Formula  Case  Functional  Remark  Result
N2 adsorbed on amorphous SiO2 with 4.1 OH per nm²  coverage 0.69 per nm², intact  ωB97M-V//r2SCAN+rVV10  the same calculation in r2SCAN+rVV10 missed its lab check; one small patch, and a learned potential made the glass; the surface is metastable, as it has a lower form  binding energy to the surface (negative if bound) -0.24 eV
Mo(CO)6 adsorbed on β-Si3N4(0001) with 6.0 OH and 6.0 NH per nm²  coverage 0.67 per nm², intact  RPA+rSE@PBEsol//r2SCAN+rVV10  not checked against measurements; the surface is metastable, as it has a lower form  binding energy to the surface (negative if bound) -0.61 eV
adsorbed cyclo-C(CH2)CHCHCHCH on the (211) surface of iridium  -  rev-vdW-DF2  this method missed its lab check  ΔE_ads (negative for stable adsorption) -4.04 eV; formation energy w.r.t. CH4(g) + H2(g) 3.79 eV
MoOF4(ads) on O-precovered Mo(110) with an O areal density of 8.0 × 10^14 cm⁻²  surface cell area 1.12 nm²  r2SCAN+rVV10//rev-vdW-DF2  the same calculation in rev-vdW-DF2 missed its lab check on clean surfaces; the layer rearranges into a higher form than its reference, and a lower one may exist  ΔE_ads (negative for stable adsorption) -2.86 eV
SiF4 adsorbed on Si-terminated PtSi(011) (axes b < a < c)  -  RPBE//rev-vdW-DF2  the same calculation in rev-vdW-DF2 missed its lab check  ΔE_ads (negative for stable adsorption) 0.10 eV; formation energy relative to HF(g), SiH4(g) and H2(g) -4.53 eV
WF6/wz-ZnO(10-10) (clean)  molecularly adsorbed at 0.75 per nm²  r2SCAN+rVV10  not checked against measurements; a bond of the surface opens  binding energy to the surface (negative if bound) -2.15 eV
P(OEt)3 adsorbed on hydroxylated α-Al2O3(0001), with 15.3 bridging OH per nm²  molecularly adsorbed at 0.73 per nm²  r2SCAN+rVV10  not checked against measurements  binding energy to the surface (negative if bound) -1.05 eV
CF3COOH adsorbed on the clean m-WO3(001) surface  molecularly adsorbed at 0.92 per nm²  HSE06-D3//r2SCAN+rVV10  not checked against measurements  binding energy to the surface (negative if bound) -1.02 eV
HBr adsorbed on the Si-terminated Mo5Si3(110) surface  -  r2SCAN+rVV10//rev-vdW-DF2  the same calculation in rev-vdW-DF2 missed its lab check  ΔE_ads (negative for stable adsorption) -0.31 eV
atomic Br adsorbed on Si/Ti-terminated C54-TiSi2(131) (axes a < b < c)  -  RPBE//rev-vdW-DF2  the same calculation in rev-vdW-DF2 missed its lab check  ΔE_ads (negative for stable adsorption) -3.31 eV; formation energy w.r.t. HBr(g) + H2(g) -1.72 eV
Pt(111) with adsorbed MoF6 and no other surface species or termination layer  molecularly adsorbed at 0.94 per nm²  vdW-DF2  the same calculation in r2SCAN+rVV10 missed its lab check  binding energy to the surface (negative if bound) -0.56 eV
CH3F on the Al/Rh-terminated (110) surface of RhAl  -  optB88-vdW//rev-vdW-DF2  the same calculation in rev-vdW-DF2 missed its lab check  ΔE_ads (negative for stable adsorption) -0.30 eV; formation energy relative to CH4(g), HF(g) and H2(g) 0.77 eV
BH3 adsorbed on Co(0001)  -  optB88-vdW//rev-vdW-DF2  the same calculation in rev-vdW-DF2 missed its lab check  ΔE_ads (negative for stable adsorption) -2.15 eV
tricarbonyl(2,3-dimethylbutadiene)ruthenium adsorbed on amorphous Si2N2O with 1.7 NH2, 3.4 OH and 3.4 NH per nm²  molecularly adsorbed at 0.85 per nm²  rev-vdW-DF2//r2SCAN+rVV10  not checked against measurements; one small patch, and a learned potential made the glass; the surface is metastable, as it has a lower form  binding energy to the surface (negative if bound) -0.69 eV
MeOH adsorbed on hydroxylated β-Ga2O3(010), with 5.8 terminal OH and 5.8 bridging OH per nm²  molecularly adsorbed at 0.73 per nm²  rev-vdW-DF2//r2SCAN+rVV10  not checked against measurements  binding energy to the surface (negative if bound) -0.90 eV
HfCp(NMe2)3 adsorbed on amorphous HfO2 with 6.7 OH per nm²  molecularly adsorbed at 0.84 per nm²  r2SCAN+rVV10  not checked against measurements; one small patch, and a learned potential made the glass; at best metastable, as a reacted form is lower in r2SCAN+rVV10; a bond of the surface opens  binding energy to the surface (negative if bound) -1.63 eV
tricarbonyl(1,3-cyclohexadiene)ruthenium adsorbed on bare RuAl(110)  molecularly adsorbed at 1.00 per nm²  rev-vdW-DF2  the same calculation in r2SCAN+rVV10 missed its lab check  binding energy to the surface (negative if bound) -3.90 eV
Si(nPr)Cl3 adsorbed on Si0.5Ge0.5(100)-(2×1), with one H on each dimer atom  coverage 0.82 per nm², intact  r2SCAN+rVV10  not checked against measurements; one random arrangement of the alloy  binding energy to the surface (negative if bound) -0.42 eV
HCl adsorbed on the Si-terminated CoSi2(111) surface  -  optB88-vdW//rev-vdW-DF2  the same calculation in rev-vdW-DF2 missed its lab check  ΔE_ads (negative for stable adsorption) -0.25 eV
CH3N(CH3)CH2C(CH3)O adsorbed on the Si-terminated NiSi2(111) surface  -  r2SCAN+rVV10//rev-vdW-DF2  the same calculation in rev-vdW-DF2 missed its lab check  ΔE_ads (negative for stable adsorption) -2.09 eV; ΔEf [CH4(g)/H2O(g)/NH3(g)/H2(g) reference] 4.01 eV
C2H2 on an initially clean (010) face of NiSi, orthorhombic Pnma cell, shortest axis b  molecularly adsorbed at 0.89 per nm²  RPBE  not checked against measurements; the thin slab distorts; the surface is metastable, as it has a lower form  binding energy to the surface (negative if bound) -2.26 eV
atomic N adsorbed on TiN(111), with a full layer of O in the places of the next N, and H on one O in three  coverage 1.08 per nm²  RPBE  not checked against measurements; an idealized termination; a bond of the surface opens  binding energy to the surface (negative if bound) -5.40 eV; E_ads (vs. ½ N2) -0.33 eV
HN(CH3)2 on Rh(111)  -  optB88-vdW//rev-vdW-DF2  the same calculation in rev-vdW-DF2 missed its lab check  ΔE_ads (negative for stable adsorption) -1.45 eV; formation energy relative to CH4(g), NH3(g) and H2(g) 0.43 eV
atomic H adsorbed on bare Si(111), with adatoms and rest atoms (2×2)  coverage 0.65 per nm²  RPBE-D3//r2SCAN+rVV10  the same calculation in r2SCAN+rVV10 missed its lab check; the gap nearly closes, so it's sensitive to the cell and method  binding energy to the surface (negative if bound) -3.00 eV; E_ads (vs. ½ H2) -0.72 eV